Simulation summary

r2SCAN with HSE06's shift predicts that As–Te–Se glass (16 at.% As, 36 at.% Te and 48 at.% Se) (remark: a learned potential made the glass) has an index of refraction (n) for 1550 nm light of 3.631.
r2SCAN+rVV10 gives Ge–As–Se glass (32 at.% Ge, 17 at.% As and 51 at.% Se) (remark: a learned potential made the glass) a dens. of 4.534 g/cc, a tensile modulus of 23.1 GPa, a mean coordination number of 2.78, a mean bond distance of 2.430 Å and an E_form of -0.116 eV per atom.
r2SCAN with HSE06's shift predicts that HfSrTaNbOx glass (Hf:Sr:Ta:Nb = 30:30:24:16) (remark: a learned potential made the glass) has a computed optical band gap (Tauc) of 4.74 eV and an index of refraction (n) for 633 nm light of 1.965.
r2SCAN with HSE06's shift predicts that GeSeS glass (atomic ratio Ge:Se:S = 40:40:20) (remark: a learned potential made the glass; this method failed a lab check: Tauc gap, between like materials) has a computed optical band gap (Tauc) of 1.42 eV.
r2SCAN with HSE06's shift gives NbSiTiOx glass (Nb:Si:Ti = 58:35:7) (remark: a learned potential made the glass) a computed optical band gap (Tauc) of 4.38 eV and an index of refraction (n) for 633 nm light of 1.896.
r²SCAN gives amorphous Si62Ca29B9 oxide (remark: a learned potential made the glass) a low-frequency dielectric constant of 6.68.
r2SCAN+rVV10 gives YZrTaOx glass (Y:Zr:Ta = 68:18:14) (remark: a learned potential made the glass) a dens. of 5.733 g/cc, a tensile modulus of 112 GPa, an avg. CN of cations of 6.31, a mean bond distance of 2.222 Å and an E_form of -3.70 eV per atom.
r2SCAN with HSE06's shift predicts that amorphous Sn69In24Al7 oxide (remark: a learned potential made the glass) has an index of refraction (n) for 633 nm light of 2.064.
r2SCAN+rVV10 predicts that SiCN glass (atomic ratio Si:C:N = 43:15:42, ρ = 2.741 g/cm³) (remark: a learned potential made the glass) has a tensile modulus of 234 GPa, a mean bond distance of 1.791 Å, an E_form of -0.638 eV per atom and a pressure P of -6.8 GPa.
r2SCAN+rVV10 predicts that Ga–Si–Se glass (17 at.% Ga, 24 at.% Si and 59 at.% Se) (remark: a learned potential made the glass) has a dens. of 3.909 g/cc, a tensile modulus of 25.3 GPa, a mean coordination number of 2.87, a mean bond distance of 2.359 Å and an E_form of -0.427 eV per atom.
r²SCAN gives amorphous W51Y20P17Al12 (remark: a learned potential made the glass) a dens. of 10.66 g/cc, a mean coordination number of 11.6, a mean bond distance of 2.948 Å and an E_form of -0.141 eV per atom.
r2SCAN with HSE06's shift predicts that SiSrCaOx glass (Si:Sr:Ca = 60:24:16) (remark: a learned potential made the glass) has a computed optical band gap (Tauc) of 6.20 eV and an index of refraction (n) for 633 nm light of 1.609.
r²SCAN gives SiMgAlOx glass (Si:Mg:Al = 67:20:13) (remark: a learned potential made the glass) a low-frequency dielectric constant of 5.01.
r2SCAN with HSE06's shift gives SnInAlSiOx glass (Sn:In:Al:Si = 50:34:8:8) (remark: a learned potential made the glass) an index of refraction (n) for 633 nm light of 2.014.
r2SCAN with HSE06's shift predicts that AlYTiOx glass (Al:Y:Ti = 74:15:11) (remark: a learned potential made the glass) has a computed optical band gap (Tauc) of 4.64 eV and an index of refraction (n) for 633 nm light of 1.809.
r²SCAN gives SbSeS glass (atomic ratio Sb:Se:S = 40:30:30) (remark: a learned potential made the glass) a low-frequency dielectric constant of 26.1.
r2SCAN+rVV10 predicts that In-doped ZnO glass (20 cation % In) (remark: a learned potential made the glass) has a dens. of 5.918 g/cc, a tensile modulus of 94.3 GPa, an avg. CN of cations of 4.39, a mean bond distance of 2.024 Å and an E_form of -1.58 eV per atom.
r²SCAN gives Si-B-O-N glass (cation ratio Si:B = 86:14, N/(N+O) = 0.05) (remark: a learned potential made the glass) a low-frequency dielectric constant of 3.96.
r²SCAN gives LaTiNbOx glass (La:Ti:Nb = 47:38:15) (remark: a learned potential made the glass) a low-frequency dielectric constant of 23.2.
r2SCAN with HSE06's shift gives As–Te–Se–S glass (46 at.% As, 5 at.% Te, 29 at.% Se and 20 at.% S) (remark: a learned potential made the glass; this method failed a lab check: Tauc gap, between like materials) a computed optical band gap (Tauc) of 1.45 eV.
a learned potential gives Si–As–Se glass (11.5 at.% Si, 47 at.% As and 41.5 at.% Se) a dens. of 3.889 g/cc, an atomic density (N) of 32.88 atoms/nm³ and a mean coordination number of 2.704.
r2SCAN with HSE06's shift gives Ta-Nb-O glass (cation ratio Ta:Nb = 84:16) (remark: a learned potential made the glass) a computed optical band gap (Tauc) of 4.51 eV and an index of refraction (n) for 633 nm light of 2.136.
a learned potential gives Si-Ta-O-N glass (cation ratio Si:Ta = 57:43, N/(N+O) = 0.12) a dens. of 4.429 g/cc, an atomic density (N) of 65.02 atoms/nm³ and a cation coordination number (average) of 4.477.
r²SCAN gives As–Se glass (27 at.% As and 73 at.% Se) (remark: a learned potential made the glass) a low-frequency dielectric constant of 10.2.
r2SCAN with HSE06's shift predicts that amorphous Al50Ti50 oxide (remark: a learned potential made the glass) has a computed optical band gap (Tauc) of 4.13 eV and an index of refraction (n) for 633 nm light of 2.106.
a learned potential gives As–Se glass (37 at.% As and 63 at.% Se) a dens. of 4.246 g/cc, an atomic density (N) of 33.01 atoms/nm³ and a mean coordination number of 2.374.
r2SCAN with HSE06's shift gives amorphous Hf54Ta25Y14Si7 oxide (remark: a learned potential made the glass) a computed optical band gap (Tauc) of 4.95 eV and an index of refraction (n) for 633 nm light of 2.051.
r2SCAN+rVV10 predicts that amorphous Sb40As22Te38 (remark: a learned potential made the glass) has a dens. of 5.784 g/cc, a tensile modulus of 22.8 GPa, a mean coordination number of 2.77, a mean bond distance of 2.800 Å and an E_form of 0.0626 eV per atom.
r²SCAN predicts that Ge–As–Se glass (18 at.% Ge, 23 at.% As and 59 at.% Se) (remark: a learned potential made the glass) has a low-frequency dielectric constant of 10.5.
r²SCAN gives non-crystalline Fe–Co–B–P (58 at.% Fe, 30 at.% Co, 6 at.% B and 6 at.% P) (remark: a learned potential made the glass) a dens. of 7.722 g/cc, a mean coordination number of 12.4, a mean bond distance of 2.524 Å and an E_form of 0.0104 eV per atom.
r²SCAN gives Ga–Ge–As–S glass (6 at.% Ga, 37 at.% Ge, 26 at.% As and 31 at.% S) (remark: a learned potential made the glass) a low-frequency dielectric constant of 16.7.
r2SCAN+rVV10 gives Si–C–O–H glass (38 at.% Si, 36 at.% C, 6 at.% O and 20 at.% H, ρ = 2.075 g/cm³) (remark: a learned potential made the glass) a tensile modulus of 126 GPa, a mean bond distance of 1.893 Å, an E_form of -0.155 eV per atom and a pressure P of -6.2 GPa.